{"compound": "Ir7Ni3", "space_group": "C2/m", "method": "SevenNet-0 (machine-learned potential)", "volume [Å³/atom]": 13.5}